First-principles data

At the PBEsol level, a neutral silver vacancy in Pd4Ag (R-3m, rhombohedral) (35-atom cell, Pd-rich) shows an E_f of 1.3 eV.
At the PBEsol level, a neutral tellurium vacancy (site 2 of 2) in ordered CdSe0.25Te0.75 (P-4m2, tetragonal) (32-atom cell, from the pure elements) shows an E_f of 2.6 eV.
According to r2SCAN, a neutral aluminum vacancy (site 2 of 6) in Al6N4PSb (Cm, monoclinic) (24-atom cell, from the pure elements) has an E_f of 1.6 eV.
According to SevenNet-0 (machine-learned potential), a neutral oxygen vacancy (next to 3 Si) in CdGa2SiO6 (P-3m1, trigonal) (40-atom cell, from the pure elements) has an E_f of 4.2 eV.
According to HSE06, a neutral lanthanum vacancy in CaLaN4 (C2, monoclinic) (24-atom cell, from the pure elements) (remark: doubtful: it includes the strain energy of another functional's geometry) has an E_f of 4.0 eV.
According to r2SCAN, a neutral In vacancy (next to 12 Cu) in NiCu5In2 (P4/mmm) (32-atom cell, from the pure elements) has an E_f of 1.5 eV.
At the r2SCAN+D3(BJ) level, the neutral fluorine self-interstitial in Cs2IrF6 (Fm-3m, cubic) (36-atom cell, from the pure elements) (remark: doubtful: it includes the strain energy of another functional's geometry) shows an E_f of -0.5 eV.
According to HSE06, a neutral silver-on-copper antisite in Ag4Cu (I4/mmm, tetragonal) (25-atom cell, Cu-rich) (remark: doubtful: it includes the strain energy of another functional's geometry) has an E_f of 0.1 eV.
At the LDA level, a neutral Li-on-Na antisite in NaLiTa2S4 (P-3m1) (72-atom cell, from the pure elements) (remark: doubtful: it includes the strain energy of another functional's geometry) shows an E_f of 0.0 eV.
At the MACE-MPA-0 (machine-learned potential) level, a neutral tantalum vacancy (next to 8 Ta) in Ta3W (P4/mmm, tetragonal) (32-atom cell, W-rich) shows an E_f of 2.8 eV.
At the PBEsol level, a neutral selenium-on-germanium antisite in Cu2HgGeSe2Te2 (Fmm2, orthorhombic) (32-atom cell, from the pure elements) shows an E_f of 1.4 eV.
At the HSE06 level, a neutral arsenic-on-indium antisite in ordered In0.25Ga0.75As (Pmm2, orthorhombic) (32-atom cell, from the pure elements) (remark: doubtful: it includes the strain energy of another functional's geometry) shows an E_f of 2.1 eV.
At the PBEsol level, a neutral cobalt vacancy in CoGa4Al (I4/mcm, tetragonal) (24-atom cell, from the pure elements) shows an E_f of 1.9 eV.
According to HSE06, the neutral cadmium self-interstitial in CsScCdCl6 (P312, trigonal) (27-atom cell, from the pure elements) has an E_f of 1.2 eV.
According to HSE06, a neutral Pt vacancy (next to 4 Si, 3 Ti and 1 Zr) in ZrTiPt2Si2 (R3m) (24-atom cell, from the pure elements) (remark: doubtful: it includes the strain energy of another functional's geometry) has an E_f of 4.2 eV.
At the r2SCAN level, a neutral arsenic vacancy (site 4 of 4) in InGa5P2As4 (Pmm2, orthorhombic) (24-atom cell, from the pure elements) shows an E_f of 2.8 eV.